Computed values

1. PdNi4Hf(211) [F-43m], spin-unpolarized: PBEsol surface energy 2.60 J/m²
2. Ta4ScC4 [P-3m1]: r2SCAN magnetic moment 0.00 μB per atom